Calculated properties

formula & system & method & remark & energy change on moving the solute from a substitutional site in bulk Cu to the most stable segregation site [eV] \\
\hline
Ga at the fcc Cu Σ17(410)[001] symmetric tilt grain boundary & A = 0.79 nm² per solute & RPBE & the same calculation in r2SCAN missed its lab check & -0.15 \\